DFT results

Formula & Theory & Remark & Energy of the segregated solute minus that at its most stable site in bulk Cu [eV] \\
\hline
P grain boundary diffusion along the Σ9 (221)[11̄0] symmetric tilt boundary in fcc Cu & r2SCAN meta-GGA & this method missed its lab check & -0.60 \\